First-principles data

* monoclinic IrNi5 (space group #12), neutral iridium on the nickel site (site 1 of 3), Ir-rich environment, 36 atoms per supercell: DFT (PBEsol) formation energy 0.14 eV
* ZrAuGaSn (space group Pmmm): HSE06 hybrid DFT density of states within about 0.4 eV of the Fermi energy 0.364 states/eV per atom
* tetragonal Hf2ZrNi (space group #123), gold dopant on a nickel site, substituted fraction x = 1/8: DFT (PBEsol) ΔE_sub 0.00 eV
* hexagonal YPd2Si (space group #194), neutral yttrium self-interstitial, supercell of 32 atoms: HSE06 hybrid DFT density of states within about 0.4 eV of the Fermi energy 0.386 states/eV per atom
* trigonal Si5C3 (space group #156): r2SCAN+rVV10 density of states within about 0.4 eV of the Fermi energy 0.189 states/eV per atom
* Ni4ZnO5 (space group C2/m), neutral Zn-on-Ni antisite (site 1 of 2), 30-atom cell: PBEsol+DMFT (remark: not the ground state) largest long-lived d-shell local moment in the paramagnetic state 1.887 Bohr magnetons, instantaneous d-shell moment (maximum over sites) 1.915 Bohr magnetons
* Mo3S3Br (space group R-3), neutral Br-on-Mo antisite, 28-atom cell, from the pure elements: MS0 (remark: doubtful: it includes the strain energy of another functional's geometry) formation energy 4.68 eV
* tetragonal YNi2Zn4(100) slab (space group #139), slab thickness = 9.5 Å: HSE06 hybrid DFT density of states within about 0.2 eV of the Fermi energy 0.354 states/eV per atom